DFT-r2SCAN gives Hf2ZrPt2 (P4/mbm) an occupation n_5d per Hf atom of 3.0, a mean energy of the filled hafnium 5d states measured from the Fermi level of -2.66 eV, an occupation n_4d per Zr atom of 3.0, a mean energy of the filled zirconium 4d states measured from the Fermi level of -1.66 eV, an occupation n_5d per Pt atom of 8.8 and a mean energy of the filled platinum 5d states measured from the Fermi level of -4.12 eV.
DFT-r2SCAN predicts that BaCu5As3 (Cmcm) has an occupation n_4p per As atom of 4.3 and a mean energy of the filled arsenic 4p states measured from the Fermi level of -3.65 eV.
DFT-r2SCAN gives KBC3F5 (P21/c) an occupation n_2p per F atom of 5.4 and a band center ε_2p − E_VBM of occupied F states of -5.01 eV.
r2SCAN+rVV10 predicts that Mg2Al2Se4S (P-3m1) has an occupation n_3p per Al atom of 1.6, an occupation n_4p per Se atom of 4.8, a band center ε_4p − E_VBM of occupied Se states of -2.79 eV, an occupation n_3p per S atom of 5.4 and a band center ε_3p − E_VBM of occupied S states of -2.44 eV.
DFT-r2SCAN gives La3CoAg (Pnma) an occupation n_4d per Ag atom of 9.7 and a mean energy of the filled silver 4d states measured from the Fermi level of -5.13 eV.
DFT-r2SCAN predicts that ZnSnF4 (P-1) has an occupation n_3d per Zn atom of 10, a band center ε_3d − E_VBM of occupied Zn states of -4.33 eV, an occupation n_5s per Sn atom of 1.7, a band center ε_5s − E_VBM of occupied Sn states of -3.42 eV, an occupation n_5p per Sn atom of 0.8 and a band center ε_5p − E_VBM of occupied Sn states of -3.92 eV.
DFT-r2SCAN predicts that Ca2MgZn4Ga3 (P-4m2) has an occupation n_3d per Zn atom of 10, a mean energy of the filled zinc 3d states measured from the Fermi level of -7.46 eV, an occupation n_4s per Ga atom of 1.6, a mean energy of the filled gallium 4s states measured from the Fermi level of -6.34 eV, an occupation n_4p per Ga atom of 3.5 and a mean energy of the filled gallium 4p states measured from the Fermi level of -2.35 eV.
DFT-r2SCAN gives LaPd2Zn4 (P42/mnm) an occupation n_5d per La atom of 2.5, a mean energy of the filled lanthanum 5d states measured from the Fermi level of -2.77 eV, an occupation n_4f per La atom of 0.2, a mean energy of the filled lanthanum 4f states measured from the Fermi level of -2.11 eV, an occupation n_4d per Pd atom of 9.5 and a mean energy of the filled palladium 4d states measured from the Fermi level of -3.47 eV.